We ran PBEsol on HSE06 geometries on Nb on the Zr site next to an O monovacancy in baddeleyite (zirconium dioxide) (charge -2, spin 1/2, on the O site with 4 Zr at a mean 2.21 Å, about C1 symmetry, nucleus: Nb with 6 O at 2.07 to 2.36 Å, part of the defect and with the most spin) (remark: transition-metal guests' couplings missed their lab check; much of the isotropic part may be the PAW potential's error; the PAW potential put a test molecule's isotropic part far off; the orbital term is left out, and may be large) and found that its isotropic hyperfine parameter a(⁹³Nb) is -80.0 MHz.
When Nb on Hf's site next to interstitial N in monoclinic HfO2 [P21/c] (charge +1, spin 1/2, about C1 symmetry, nucleus: Nb with 7 O at 1.98 to 2.29 Å and 1 N at 2.09 Å, part of the defect, 2.09 Å from the atom with the most spin) is calculated with hybrid DFT (HSE06) (remark: transition-metal guests' couplings missed their lab check; this charge is never the stable one), the isotropic hyperfine parameter a(⁹³Nb) is -25.8 MHz and the anisotropic hyperfine constant b of ⁹³Nb (A∥ = a + 2b) is 2.44 MHz.